Q: What does HISS give for triclinic ordered Hf₀.₅Ti₀.₅NbSeTe₃ (#1)?
A: The computed band gap is 0.00 eV.

Q: What does PET-OMAD-S+D3(BJ) (machine-learned potential) give for tetragonal Rb₂ZnSnTe₄ (#121) (remark: without LO-TO splitting)?
A: The highest zone-center phonon is 203 cm-1.

Task: estimate the LDA result for In2Al2P3Sb (R3m).
Answer: density of states within about 0.2 eV of the Fermi level 0.077 states/eV per atom

Q: What does PET-OMAD-S (machine-learned potential) give for tetragonal SrPt₂PbGe (#129)?
A: The lowest optical phonon at the zone centre (negative if imaginary) is -43.40 cm⁻¹.

Task: estimate the HSE06 result for tetragonal LuGaH₄F₂ (#139).
Answer: computed band gap 3.30 eV

Q: What does MACE-MPA-0 (machine-learned potential) give for tetragonal NbPdAg (#107)?
A: The volume is 17.1 Å³/atom.

Task: estimate the SevenNet-0 (machine-learned potential) result for monoclinic La₄IrO₇ (#12) (remark: without LO-TO splitting).
Answer: highest zone-center phonon 569 cm-1

Task: estimate the PBEsol result for tetragonal YScAl₆ (#123) (constrained to the YScGa₆ lattice).
Answer: density of states within about 0.2 eV of the Fermi level 0.310 states/eV per atom